Q: What does r²SCAN give for NbPdSi (I4mm)?
A: The density is 8.421 g/cm³, the mean distance to the nearest neighbour is 2.559 Å, the lattice constant a is 2.935 Å, the lattice constant c is 10.41 Å and the mean distance from the Si site to its 12 nearest neighbours is 2.713 Å.

Q: What does r²SCAN give for HgNi (Pm-3m) (-1.5% biaxial strain in the (001) plane)?
A: The density is 14.33 g/cm³, the mean distance to the nearest neighbour is 2.693 Å, the shortest distance from Hg to its first shell of neighbours is 2.693 Å, the longest distance from Hg to its first shell of neighbours is 2.693 Å and the strain normal to the (001) plane is 2.894 %.
In experiments on unstrained HgNi (AuCu (L1_0) type, P4/mmm), the density is 15.4 g/cm³ (X-ray density, X-ray diffraction).

Q: What does PBEsol give for LaHf3 (Cmmm)?
A: The density is 11.86 g/cm³, the mean distance to the nearest neighbour is 3.192 Å, the lattice constant a is 6.383 Å, the lattice constant b is 9.210 Å, the lattice constant c is 3.212 Å and the mean distance from the Hf site to its 12 nearest neighbours is 3.220 Å.

Task: estimate the r²SCAN result for Na₂SrSnBr₆ (sodium strontium tin bromide) (R3, rhombohedral).
Answer: density 3.656 g/cm³, mean distance to the nearest neighbour 2.942 Å, lattice constant a 7.544 Å, lattice constant c 20.23 Å and mean distance from the Sr site to its 6 nearest neighbours 3.063 Å